DFT results

[PBE] TiNbC (P3m1), (11-20) surface, 7.6 Å film (remark: doubtful: it includes the strain energy of another functional's geometry): surface energy = 2.7 J/m²
[LDA] (110) CoAl₃ surface (P4/mmm, No. 123), 7.8 Å slab (remark: doubtful: it includes the strain energy of another functional's geometry): surface energy = 1.9 J/m²
[WC] (11-20) Pb₃Sn₂S₄Se surface (R3m, No. 160), 6.4 Å slab (remark: doubtful: it includes the strain energy of another functional's geometry): surface energy = 0.6 J/m²
[r2SCAN] (100) FeCoNi surface (I4mm, No. 107), 4.9 Å slab (remark: doubtful: it includes the strain energy of another functional's geometry): surface energy = 2.5 J/m²
[PBEsol] (100) Hf₃Ge₂ surface (P4/mbm, No. 127), 3.5 Å slab: surface energy = 2.4 J/m²
[PBEsol] (010) HfTiSi₄ surface (Amm2, No. 38), 3.6 Å slab: surface energy = 2.3 J/m²
[MACE-MPA-0 (machine-learned potential)] GaAl2NP2 (I-4m2), (100) surface, 5.5 Å film: surface energy = 0.9 J/m²
[PBEsol] CuTe2I (P21/c), (110) surface, 8.0 Å film: surface energy = 0.3 J/m²
[PBE] (010) Y₂Sc₃N₅ surface (Immm, No. 71), 4.7 Å slab: surface energy = 1.0 J/m²
[rSCAN] (111) Cs₂TeCl₆ surface (Fm-3m, No. 225), 17.4 Å slab (remark: doubtful: it includes the strain energy of another functional's geometry): surface energy = 0.1 J/m²
[PBE+D3(BJ)] Heusler LuCu2In (Fm-3m), (110) surface, 4.6 Å film (remark: doubtful: it includes the strain energy of another functional's geometry): surface energy = 1.6 J/m²
[PBEsol] (11-20) CaPbTe₂ surface (R-3m, No. 166), 9.0 Å slab: surface energy = 0.5 J/m²
[PBEsol] (0001) alpha-quartz GeO₂ surface, 7.5 Å slab (remark: doubtful: it includes the strain energy of another functional's geometry): surface energy = 0.9 J/m²
[r2SCAN] (001) Zr₂N surface (P4₂/mnm, No. 136), 8.2 Å slab (remark: doubtful: it includes the strain energy of another functional's geometry): surface energy = 2.4 J/m²
[WC] (110) rock-salt TiN surface, 5.9 Å slab (remark: doubtful: it includes the strain energy of another functional's geometry): surface energy = 3.0 J/m²
[EAM (force field)] (010) TiAl₂ surface (Cmmm, No. 65), 6.0 Å slab: surface energy = 1.1 J/m²